First-principles data

When TlSnI3 (space group R-3) is calculated with HISS (remark: without LO-TO splitting), the highest phonon wavenumber at q = 0 (without LO–TO splitting) is 133 1/cm.